{"formula": "selenium monosulfide", "sg": "No. 5", "xc": "hybrid DFT (HSE06)", "calculated band gap [eV]": 2.41}
{"formula": "Ba2MnAlS5", "sg": "No. 36", "xc": "r²SCAN+rVV10 shifted to the HSE06 gap", "refractive index at long wavelengths": 2.48, "electronic permittivity": 6.13, "refractive index at 589 nm": 2.55, "birefringence at long wavelengths": 0.171, "birefringence at 589 nm": 0.135, "onset of direct absorption at 1 per μm [eV]": 0.81}